First-principles data

the gas-phase dissociative ionization e⁻ + WPhF5 → WPhF4⁺ + F + 2 e⁻ by B2GP-PLYP-D3(BJ)//ωB97X-D3(BJ) (remark: not checked against measurements) → thermochemical threshold energy at 0 K 11.85 eV
the gas-phase dissociative electron attachment e⁻ + SiMe3(NEtMe) → SiMe3 + NEtMe⁻ by B2GP-PLYP-D3(BJ)//ωB97X-D3(BJ) (remark: not checked against measurements) → thermochemical threshold energy at 0 K 3.44 eV
Cl⁻ formation from gaseous Zr(SiH3)Cl3 by electron-induced ion-pair dissociation, leaving a rearranged Zr(SiH3)Cl2⁺ fragment by PBE0-D3(BJ)//ωB97X-D3(BJ) (remark: not checked against measurements) → thermochemical threshold energy at 0 K 8.61 eV
dipolar dissociation (DD) channel e⁻ + OsOCl → O⁻ + [OsCl]⁺ + e⁻ (gas phase) by CCSD(T)//ωB97X-D3(BJ) (remark: not checked against measurements; some of this molecule's thresholds have a large triples correction) → thermochemical threshold energy at 0 K 13.32 eV